Simulation summary

a study of an altermagnet's splitting in HSE06 (with r2SCAN+rVV10's k-mesh correction) run on orthorhombic CrScN2 (Fmmm, #69) (remark: from a coarse k-mesh) finished: HSE06-calculated average altermagnetic (AM) splitting of opposite-spin bands = 0.058 eV
r2SCAN run on Na2MnGeS4 (I-4) finished: net magnetic moment μ = 0.00 Bohr magnetons per atom
HSEsol run on NaBaP (P-62m) finished: net magnetic moment μ = 0.00 Bohr magnetons per atom
DD-RSH-CAM with spin-orbit coupling run on tetragonal Cs2SbBrCl4 (I4mm, #107) finished: calculated DD-RSH-CAM Eg(min. direct) − Eg(fundamental) = 0.33 eV
derived from the RPA on formation and cohesion (on PBEsol's orbitals) run on cubic CrCs2SiN4 (F-43m, #216) finished: RPA-calculated energy of formation per atom of nitrogen = -1.07 eV
r2SCAN+rVV10 run on cubic plumbous iodide (PbI2) (Pa-3, #205) finished: net magnetic moment μ = 0.00 Bohr magnetons per atom
r2SCAN run on CoNiBe6 (P4/mmm) (remark: the magnetic order is undecided) finished: net magnetic moment μ = 0.13 Bohr magnetons per atom
r2SCAN run on rhombohedral CoFe3Sc2 (R-3m, #166) finished: maximum local magnetic moment = 2.62 μ_B, μ_0M_s = 0.91 T, magnitude of the spin polarization at the Fermi level = 19 %, energy advantage of parallel spin alignment over the best alternative arrangement = 135 meV per magnetic atom
r2SCAN+U run on tetragonal NiLaBaO4 (I4mm, #107) finished: volumetric mass density = 6.81 g/cm³, electronic DOS g(EF) = 0.12 per eV per atom
r2SCAN+rVV10 run on orthorhombic KAsTeO6 (Imma, #74), NSP calculation finished: E_f = -1.44 eV atom⁻¹
r2SCAN+rVV10 run on VO2Br (Cm) finished: cell volume per atom = 17.9 A^3/atom
r2SCAN run on orthorhombic Mn4KAsSe3 (Amm2, #38) finished: net magnetic moment μ = 0.00 Bohr magnetons per atom